DFT results

crystal; case; method; remark; result
amorphous InGaZnO4 surface with OH at an areal density of 6.9 nm⁻²; "surface O atom (bonded to 2 H and Zn; donating an H bond to Cl, donating 2 H bonds to O; 0.2 Å below the adsorbate-free surface's top heavy atom) beside reacted ClF3 (split into ClF2O (with O from the slab, on In) and F (on In)), areal coverage of 0.86 per square nanometer"; r2SCAN+rVV10; "one small patch, and a learned potential made the glass; the surface is metastable, as it has a lower form; other products may be lower"; "shortest O–H bond 0.99 Å; longest O–H bond length 1.03 Å; bonded O–Zn distance 2.03 Å; H···O length of the shortest donated hydrogen bond 1.51 Å; H···Cl distance as donor D in D–H···Cl 2.46 Å"
OH-terminated GaN(0001) with H2O replacing OH on one in four of the top Ga atoms; "surface O atom (bonded to 2 H and Ga; donating an H bond to Cl, donating an H bond to O; level with the adsorbate-free surface's top heavy atom) beside the adsorbed product of the step O-H* + HfCl4 → O-HfCl3* + HCl, areal coverage of 0.95 per square nanometer"; r2SCAN+rVV10; "the slab has an unscreened polarization field; the surface is metastable, as it has a lower form; the product may have lower forms"; "shortest O–H bond 0.99 Å; longest O–H bond length 1.02 Å; bonded O–Ga distance 1.93 Å; H···Cl distance as donor D in D–H···Cl 2.09 Å; H···O distance as donor D in D–H···O 1.61 Å"
α-cristobalite SiO2(101) with 4.9 single silanols per nm²; "O atom (in a molecule with no bond to the surface; bonded to 2 H; accepting 2 H bonds from O, donating an H bond to O) of intact adsorbed H2O, coverage 0.61 per nm²"; r2SCAN+rVV10; -; "shortest O–H bond 0.96 Å; longest O–H bond length 0.98 Å; smallest hydrogen–acceptor separation in hydrogen bonds donated to this atom by oxygen 1.80 Å; H···O distance as donor D in D–H···O 1.80 Å; height above the topmost non-hydrogen atom of the adsorbate-free surface 1.0 Å"
hydroxylated monoclinic ZrO2(-111), with 4.5 bridging OH per nm²; "surface O atom (bonded to 2 H and Zr; donating an H bond to O; 0.9 Å above the adsorbate-free surface's top heavy atom) beside reacted hexafluoroacetylacetone (enol) (split into C5HF6O2 (on Zr) and H (on O)), coverage 0.75 per nm²"; r2SCAN+rVV10; other products may be lower; "shortest O–H bond 0.97 Å; longest O–H bond length 0.98 Å; bonded O–Zr distance 2.33 Å; H···O distance as donor D in D–H···O 1.94 Å"